Simulation summary

Task: estimate the DFT-r2SCAN result for Co_Si at the Σ3 (112)[1-10] STGB in fluorite-structured CoSi2 (substitutional at Si, d = 2.1 Å from the GB plane, antisite coverage 1 per 1.04 nm²) (remark: not checked against measurements).
Answer: segregation energy from substitutional solution in the CoSi2 bulk (negative when the solute is bound) -0.28 eV